compound & space group & system & theory & remark & result \\
\hline
Ac3Mg3Ni2Zn & P-62m & - & GGA-PBEsol & - & bulk modulus 52 GPa \\
orthorhombic perovskite NdRuO3 & - & - & r2SCAN meta-GGA & - & volume 12.2 Å³ per atom \\
Er2Pt9Ga3 & C2/c & - & r2SCAN meta-GGA & 4f moments left out & magnetic moment 0.00 μB per atom \\
Al4Si2C5 & P2_1/c & - & r2SCAN meta-GGA & - & magnetic moment 0.00 μB per atom \\
Co2Au3Al3(001) & P4/mmm & slab: large & r2SCAN meta-GGA & - & adsorption energy of H by r2SCAN -0.01 eV; adsorption energy of CO by r2SCAN -0.64 eV; adsorption energy of H less that of CO by r2SCAN 0.63 eV \\
Zn4PS2Cl(211) & I-42m & - & r2SCAN meta-GGA & - & surface energy 0.57 J/m² \\
YSc2Ge6SbTe12 & C2/m & - & r2SCAN+rVV10 & - & density 5.75 g/cm³; energy above competing phases 46 meV/atom; cohesive energy 3.71 eV/atom \\
Ir3PtP2 & I4_1md & - & GGA-PBEsol & - & theoretical band gap 0.00 eV \\
Hf3Ge2B4 & P-3m1 & - & r2SCAN meta-GGA & - & density 10.42 g/cm³; energy above competing phases 144 meV/atom; cohesive energy 6.46 eV/atom; states at Fermi level 0.21 per eV per atom \\
Pd5PbBi & Cm & - & DFT-LDA & - & bulk modulus 159 GPa \\
Cs3BiV2O8 & P-3m1 & - & r2SCAN meta-GGA & - & formation energy -2.30 eV per atom \\
Ti3Ni2Si & Fd-3m & - & a learned potential, on slabs that it relaxed and DFT didn't & - & mean surface energy of the equilibrium shape, from slabs that a learned potential relaxed and DFT didn't 2.57 J/m²; share of the equilibrium shape on its main form of face, from slabs that a learned potential relaxed and DFT didn't 35 %; flatness of the equilibrium shape, from slabs that a learned potential relaxed and DFT didn't 1; elongation of the equilibrium shape, from slabs that a learned potential relaxed and DFT didn't 1; sphericity of the equilibrium shape, from slabs that a learned potential relaxed and DFT didn't 0.98 \\